[OFR2] tetragonal Pt3Al [P4/mbm], W-for-Pt substitution (site 3 of 3), 1 in 24 (remark: doubtful: the cells may differ in a second way, such as a distortion that only some of them made, so their differences needn't come from the stated change): near-Fermi-level density of states (DOS, window half-width ≈ 0.4 eV) = 0.520 states/eV per atom
[r²SCAN] Mg2Au9Ag [P4/mmm]: near-Fermi-level density of states (DOS, window half-width ≈ 0.4 eV) = 0.281 states/eV per atom
[GGA-PBEsol] La8GeTe4S3 [R-3m]: near-Fermi-level density of states (DOS, window half-width ≈ 0.4 eV) = 0.479 states/eV per atom
[r²SCAN+rVV10] hcp Ti, substitutional Ni dopant, 1 in 36: near-Fermi-level density of states (DOS, window half-width ≈ 0.4 eV) = 1.145 states/eV per atom
[GGA-PBEsol] D024 TiPt3 [P63/mmc], Bi substituting for Ti (site 2 of 2), 1 in 12: near-Fermi-level density of states (DOS, window half-width ≈ 0.4 eV) = 0.571 states/eV per atom
[GGA-PBEsol] La2Pt3AgSn4 [P-4m2]: near-Fermi-level density of states (DOS, window half-width ≈ 0.4 eV) = 0.465 states/eV per atom
[r²SCAN+rVV10] Mn2Co4SnPb [P4/mmm]: near-Fermi-level density of states (DOS, window half-width ≈ 0.4 eV) = 0.598 states/eV per atom, spin polarization ratio near the Fermi energy = -9.15 %, maximum local spin moment = 3.537 Bohr magnetons, alloy formation enthalpy from the Fm-3m parent compounds MnCo2Sn and MnCo2Pb = 1.839 meV/atom
[r²SCAN] MnNi6Zn [P-6m2]: near-Fermi-level density of states (DOS, window half-width ≈ 0.4 eV) = 0.725 states/eV per atom, spin polarization ratio near the Fermi energy = -48.44 %, maximum local spin moment = 3.638 Bohr magnetons
[HSE] Ti4InN2S [Amm2]: near-Fermi-level density of states (DOS, window half-width ≈ 0.4 eV) = 0.397 states/eV per atom
[r²SCAN+D4] BaSr2Ag6 [P6/mmm], neutral Ba-on-Sr antisite defect, 27-atom cell: near-Fermi-level density of states (DOS, window half-width ≈ 0.4 eV) = 0.384 states/eV per atom
[HSE] Ti2AlC [R-3m]: near-Fermi-level density of states (DOS, window half-width ≈ 0.4 eV) = 0.275 states/eV per atom
[r²SCAN+rVV10] C14 Laves phase NbCo2, Hf-for-Nb substitution, 1 in 12: near-Fermi-level density of states (DOS, window half-width ≈ 0.4 eV) = 1.176 states/eV per atom, spin polarization ratio near the Fermi energy = -19.32 %, net spin magnetization integrated over the cell = 42.23 Bohr magnetons, maximum local spin moment = 1.781 Bohr magnetons
[LDA] Y2Ni4ZnAs3 [P-4m2]: near-Fermi-level density of states (DOS, window half-width ≈ 0.4 eV) = 0.562 states/eV per atom
[HISS] K3Na3Nb8P5O35 [R32]: near-Fermi-level density of states (DOS, window half-width ≈ 0.4 eV) = 0.113 states/eV per atom
[TM] Ru2NiGa3 [P4/mmm]: near-Fermi-level density of states (DOS, window half-width ≈ 0.4 eV) = 0.589 states/eV per atom
[LDA (VWN)] Hf7Ta [Im-3m]: near-Fermi-level density of states (DOS, window half-width ≈ 0.4 eV) = 1.802 states/eV per atom